Computed values

At the r2SCAN on HSE06 geometries level, the Sb–S complex (SbSi–SSi) in silicon-I (charge 0, spin 1/2, about C3v symmetry) (remark: the cell is far too small for this state) shows a net spin on all the S atoms of 0.03 electrons, a net spin on all the Sb atoms of 0.01 electrons and a net spin on all the Si atoms of 0.97 electrons.